Cu2InGaO4 (No. 164) was studied in GW (G0W0@PBE), where its theoretical lowest direct bandgap equals 2.019 eV.

Within DFT-PBE, La2ScRuO6 (No. 123) is found to have a net spin moment of 0.09 μB per atom.

W7Mo (No. 115) (+1.5% uniaxial strain parallel to [110]) was studied in EAM (force field), where its average volume per atom equals 16.7 Å^3/atom.

NaLiSn4As4 (No. 10) (+0.8% (001) biaxial strain) was studied in SCAN, where its theoretical band-gap energy equals 0.00 eV.

Within DFT-PBEsol, Sn2GeSeTe2 (P3m1) is found to have a formation energy of -0.26 eV per atom.

2H-WSe2 (under 1.5 GPa) was studied in GLLB-SC, where its theoretical lowest direct bandgap equals 1.915 eV. Experiment gives WSe2 (2H, P63/mmc) at ambient pressure a smallest direct gap of 1.71 eV (77 K, A exciton transition energy, exciton binding not added).

Hf2ZrNbO8 (Pmm2) (+2.4% biaxial strain in the (010) plane, other dimensions held) was studied in DFT-PBE (remark: doubtful), where its electronic density of states near the Fermi level (within about 0.4 eV) equals 0.260 states/eV per atom.

Within DFT (LDA), Al8P3As5 (No. 6) (-2.4% uniaxial strain parallel to [001]) is found to have an average volume per atom of 21.1 Å^3/atom.

KFeF3 (No. 123) (+4.5% [001]/[110] shear strain) was studied in PET-OMat-S (machine-learned potential), where its energy difference ΔE with respect to the unstrained lattice equals 2.111 meV per atom and its shear stress equals 1.027 GPa.

Within optB86b-vdW+U, Pb5S4Se (No. 119) is found to have a theoretical lowest direct bandgap of 0.563 eV.

BaAg2TiSe4 (I222) (-3% biaxial strain in the (010) plane) was studied in DFT-PBEsol, where its energy difference ΔE with respect to the unstrained lattice equals 7.687 meV per atom and its half-trace of the in-plane stress tensor (compression negative) equals -1.560 GPa.

Heusler Co2VSi was studied in WC, where its electronic density of states near the Fermi level (within about 0.2 eV) equals 0.976 states/eV per atom, its mean magnitude of the group velocity on the Fermi surface equals 1.897 10⁵ m/s, its spin polarization near the Fermi level equals 36.71 % and its maximum local spin moment equals 1.011 μB.